orthorhombic cadmium manganese telluride (Cd₃MnTe₄) in Pmm2, under biaxial strain of +1.5% in the (001) plane by r2SCAN+rVV10 → total magnetic moment per atom 0.00 μB per atom